Simulation summary

At the r²SCAN+rVV10 level, bis(N,N'-diisopropylacetamidinato)cobalt adsorbed on hydroxylated α-Al2O3(0001), with 15.3 bridging OH per nm² (molecular adsorption, coverage 0.73 nm⁻²) shows a deformation energy of the surface of 0.04 eV, a deformation energy of the adsorbate of 0.11 eV, an interaction energy of the deformed adsorbate and surface of -1.39 eV and a nonlocal dispersion term of the adsorption energy of -0.90 eV. According to r²SCAN+rVV10, SiH2(NHtBu)2 adsorbed on α-cristobalite SiO2(101) with 2.4 OSiMe3 and 2.4 OH per nm² (molecular adsorption, coverage 0.61 nm⁻²) (remark: distant slab atoms move, so it may depend on the cell's size; one of several forms of this termination) has a deformation energy of the surface of 0.08 eV, a deformation energy of the adsorbate of 0.01 eV, an interaction energy of the deformed adsorbate and surface of -0.62 eV and a nonlocal dispersion term of the adsorption energy of -0.53 eV. According to r²SCAN+rVV10, F adatom on Br-terminated Si(100)-(2×1) (one Br per dimer atom) (0.85 adsorbates per nm²) (remark: a bond of the surface opens) has a deformation energy of the surface of 2.12 eV, an interaction energy of the deformed adsorbate and surface of -5.78 eV, a nonlocal dispersion term of the adsorption energy of -0.10 eV, a zero-point energy change on adsorption of 0.06 eV and a highest harmonic wavenumber of the adsorbate of 799 cm-1. At the r²SCAN+rVV10 level, AlEt3 adsorbed on hydroxylated monoclinic HfO2(-111), with 2.3 terminal OH and 2.3 bridging OH per nm² (molecular adsorption, coverage 0.76 nm⁻²) (remark: a bond of the surface opens) shows a deformation energy of the surface of 0.81 eV, a deformation energy of the adsorbate of 0.91 eV, an interaction energy of the deformed adsorbate and surface of -3.97 eV and a nonlocal dispersion term of the adsorption energy of -0.67 eV.